{"compound": "β-SnS", "space_group": "Cmcm", "method": "r2SCAN+rVV10", "calculated band gap Eg [eV]": 0.30, "measured": "SnS (Pnma): band gap = 1.1 eV"}
{"compound": "NaMgPO₄", "space_group": "P2₁/c", "method": "DFT-r2SCAN", "calculated band gap Eg [eV]": 5.34}